DFT results

Formula, System, Functional, Remark, ⁶⁹Ga Fermi-contact hyperfine constant [MHz], "Principal hyperfine parameter Aii(⁶⁹Ga), smallest by absolute value [MHz]", Principal value of A(⁶⁹Ga) with the second-largest magnitude [MHz], Principal ⁶⁹Ga hyperfine coupling constant of largest magnitude [MHz]
Ga2O3 in the amorphous state, "Ga atom (neighbours O at 1.82, 1.83, 1.85 and 1.85 Å; nearest metal Ga at 2.96 Å; 2.15 Å from the defect) at an O vacancy holding one H (charge 0; as H on metal; the missing O was bonded to 3 Ga; nearest metals Ga at 2.2 Å, Ga at 2.4 Å, Ga at 2.6 Å, Ga at 3.1 Å and Ga at 3.3 Å)", HSE06 on r2SCAN geometries, not checked against measurements; a learned potential made the glass; this method's Ga and In couplings were 30 to 70% too small in two measured radicals; the isotropic part lacks core polarization; this form is never the stable one in HSE06, -13.6, -13.3, -13.6, -13.8
InGaZnO4 in the amorphous state, "Ga atom (neighbours O at 1.83, 1.85, 1.86 and 1.87 Å; nearest metal Zn at 3.08 Å; 2.39 Å from the defect) at interstitial H (charge 0; as H on metal; nearest metals Zn at 1.7 Å, Ga at 2.4 Å, In at 2.7 Å, Zn at 2.8 Å and Ga at 2.9 Å)", LAK on r2SCAN geometries, a learned potential made the glass; the structure isn't a minimum in HSE06; the isotropic part lacks core polarization; this form is never the stable one in HSE06, -46.5, -45.4, -45.6, -48.6
amorphous ternary oxide containing gallium and zinc in a mole ratio of 1 to 1, "Ga atom (neighbours O at 1.81, 1.82 and 1.90 Å; nearest metal Zn at 2.72 Å; 1.73 Å from the defect) with the most spin in its sphere at an O vacancy holding one H (charge 0; as H on metal; the missing O was bonded to 2 Ga and 2 Zn; nearest metals Ga at 1.6 Å, Ga at 1.7 Å, Zn at 2.1 Å, Zn at 2.4 Å and Zn at 2.9 Å)", LAK on r2SCAN geometries, not checked against measurements; a learned potential made the glass; the isotropic part lacks core polarization; this form is never the stable one in HSE06, 789, 745, 747, 874
amorphous ternary oxide containing gallium and zinc in a mole ratio of 5 to 1, "Ga atom (neighbours O at 1.79, 1.86 and 1.90 Å; H at 1.59 Å; nearest metal Ga at 3.05 Å; 1.59 Å from the defect) at an O vacancy holding one H (charge 0; as H on metal; the missing O was bonded to 3 Ga; nearest metals Ga at 1.8 Å, Ga at 2.0 Å, Ga at 2.1 Å, Ga at 3.2 Å and Ga at 3.4 Å)", HSE06 on r2SCAN geometries, not checked against measurements; a learned potential made the glass; it may ionize in a larger cell; this method's Ga and In couplings were 30 to 70% too small in two measured radicals; the isotropic part lacks core polarization; this form is never the stable one in HSE06, 119, 109, 111, 136
amorphous ternary oxide containing gallium and zinc in a mole ratio of 2 to 1, "Ga atom (neighbours O at 1.82, 1.82, 1.89 and 2.02 Å; nearest metal Zn at 2.84 Å; 4.64 Å from the defect) at an O vacancy holding one H (charge 0; as H on metal; the missing O was bonded to 2 Ga and 1 Zn; nearest metals Ga at 1.8 Å, Ga at 2.1 Å, Zn at 2.4 Å, Ga at 3.6 Å and Ga at 3.6 Å)", r²SCAN, not checked against measurements; a learned potential made the glass; it may ionize in a larger cell; this method's Ga and In couplings were 30 to 70% too small in two measured radicals; the isotropic part lacks core polarization; this form is never the stable one in HSE06, 207, 203, 204, 213